We ran r2SCAN meta-GGA on NbVO4 (Cmmm, orthorhombic) and found that its formation energy is -2.79 eV per atom. We ran r2SCAN meta-GGA on Li4PtCdGe2 (R3m, rhombohedral) and found that its rigidity modulus is 34 GPa and its modulus of elasticity is 87 GPa. We ran DFT (PBE) on RbAsF6 (R-3) and found that its magnetization M is 0.00 μB/atom. We ran the RPA on formation and cohesion (on PBEsol's orbitals) on SrTiN2 (P4/nmm) (remark: from hcp Ti) and found that its formation energy from exact exchange plus RPA correlation (EXX+RPA) is -1.42 eV per atom.